Computed values

Within r2SCAN+rVV10 shifted to the HSE06 gap, SbOF3 in P21/c is found to have a photon energy at which the direct absorption coefficient reaches 1 μm⁻¹ of 4.34 eV, a calculated energy difference ΔE (absorption onset minus band gap) of 0.18 eV, a photon energy at which the direct absorption coefficient reaches 10 μm⁻¹ of 5.77 eV, an α at 589 nm (direct transitions only) of 0.00 per μm and a limiting efficiency of a 0.5-micrometre-thick solar cell based on the direct absorption spectrum of 0.0 %. Within r2SCAN shifted to the HSE06 gap, Br5ClLi6 in C2/m is found to have a photon energy at which the direct absorption coefficient reaches 1 μm⁻¹ of 6.34 eV, a calculated energy difference ΔE (absorption onset minus band gap) of 0.06 eV, a photon energy at which the direct absorption coefficient reaches 10 μm⁻¹ of 6.99 eV, an α at 589 nm (direct transitions only) of 0.00 per μm and a limiting efficiency of a 0.5-micrometre-thick solar cell based on the direct absorption spectrum of 0.0 %. Within r2SCAN+rVV10 shifted to the HSE06 gap, C5H3NO3S in Pna21 is found to have a photon energy at which the direct absorption coefficient reaches 1 μm⁻¹ of 3.23 eV, a calculated energy difference ΔE (absorption onset minus band gap) of 0.08 eV, a photon energy at which the direct absorption coefficient reaches 10 μm⁻¹ of 3.68 eV, an α at 589 nm (direct transitions only) of 0.00 per μm and a limiting efficiency of a 0.5-micrometre-thick solar cell based on the direct absorption spectrum of 2.3 %. Within r2SCAN shifted to the HSE06 gap, B2InO6Y in R-3 is found to have a photon energy at which the direct absorption coefficient reaches 1 μm⁻¹ of 6.32 eV, a calculated energy difference ΔE (absorption onset minus band gap) of 0.50 eV, a photon energy at which the direct absorption coefficient reaches 10 μm⁻¹ of 7.16 eV, an α at 589 nm (direct transitions only) of 0.00 per μm and a limiting efficiency of a 0.5-micrometre-thick solar cell based on the direct absorption spectrum of 0.0 %. CaF5Sc in Immm was studied in r2SCAN shifted to the HSE06 gap, where its photon energy at which the direct absorption coefficient reaches 1 μm⁻¹ equals 9.50 eV, its calculated energy difference ΔE (absorption onset minus band gap) equals 0.44 eV, its photon energy at which the direct absorption coefficient reaches 10 μm⁻¹ equals 9.57 eV, its α at 589 nm (direct transitions only) equals 0.00 per μm and its limiting efficiency of a 0.5-micrometre-thick solar cell based on the direct absorption spectrum equals 0.0 %. Within r2SCAN+U shifted to the HSE06 gap, PuMoF6 in C2/m is found to have a photon energy at which the direct absorption coefficient reaches 1 μm⁻¹ of 3.70 eV, a calculated energy difference ΔE (absorption onset minus band gap) of 0.44 eV, a photon energy at which the direct absorption coefficient reaches 10 μm⁻¹ of 5.34 eV, an α at 589 nm (direct transitions only) of 0.00 per μm and a limiting efficiency of a 0.5-micrometre-thick solar cell based on the direct absorption spectrum of 0.6 %. Within r2SCAN+rVV10 shifted to the HSE06 gap, C6H6N4Ni in Pbcn is found to have a photon energy at which the direct absorption coefficient reaches 1 μm⁻¹ of 4.73 eV, a calculated energy difference ΔE (absorption onset minus band gap) of 0.45 eV, a photon energy at which the direct absorption coefficient reaches 10 μm⁻¹ of 6.51 eV, an α at 589 nm (direct transitions only) of 0.00 per μm and a limiting efficiency of a 0.5-micrometre-thick solar cell based on the direct absorption spectrum of 0.0 %. BrFIRb in R3m was studied in r2SCAN+rVV10 shifted to the HSE06 gap, where its photon energy at which the direct absorption coefficient reaches 1 μm⁻¹ equals 3.71 eV, its calculated energy difference ΔE (absorption onset minus band gap) equals 0.77 eV, its photon energy at which the direct absorption coefficient reaches 10 μm⁻¹ equals 5.12 eV, its α at 589 nm (direct transitions only) equals 0.00 per μm and its limiting efficiency of a 0.5-micrometre-thick solar cell based on the direct absorption spectrum equals 2.1 %. Within r2SCAN+rVV10 shifted to the HSE06 gap, BeBr4GaRb in P21/m is found to have a photon energy at which the direct absorption coefficient reaches 1 μm⁻¹ of 4.09 eV, a calculated energy difference ΔE (absorption onset minus band gap) of 0.10 eV, a photon energy at which the direct absorption coefficient reaches 10 μm⁻¹ of 4.78 eV, an α at 589 nm (direct transitions only) of 0.00 per μm and a limiting efficiency of a 0.5-micrometre-thick solar cell based on the direct absorption spectrum of 0.0 %. Cl8CsIn2Rb in I-4 was studied in r2SCAN+rVV10 shifted to the HSE06 gap, where its photon energy at which the direct absorption coefficient reaches 1 μm⁻¹ equals 5.22 eV, its calculated energy difference ΔE (absorption onset minus band gap) equals 0.03 eV, its photon energy at which the direct absorption coefficient reaches 10 μm⁻¹ equals 5.68 eV, its α at 589 nm (direct transitions only) equals 0.00 per μm and its limiting efficiency of a 0.5-micrometre-thick solar cell based on the direct absorption spectrum equals 0.0 %. Within r2SCAN shifted to the HSE06 gap, Cs3F9K2Pu in P-3m1 is found to have a photon energy at which the direct absorption coefficient reaches 1 μm⁻¹ of 5.66 eV, a calculated energy difference ΔE (absorption onset minus band gap) of 1.68 eV, a photon energy at which the direct absorption coefficient reaches 10 μm⁻¹ of 7.72 eV, an α at 589 nm (direct transitions only) of 0.00 per μm and a limiting efficiency of a 0.5-micrometre-thick solar cell based on the direct absorption spectrum of 0.0 %. C20H20N2O8 in P-1 was studied in r2SCAN+rVV10 shifted to the HSE06 gap, where its photon energy at which the direct absorption coefficient reaches 1 μm⁻¹ equals 4.83 eV, its calculated energy difference ΔE (absorption onset minus band gap) equals 0.27 eV, its photon energy at which the direct absorption coefficient reaches 10 μm⁻¹ equals 5.17 eV, its α at 589 nm (direct transitions only) equals 0.00 per μm and its limiting efficiency of a 0.5-micrometre-thick solar cell based on the direct absorption spectrum equals 0.0 %.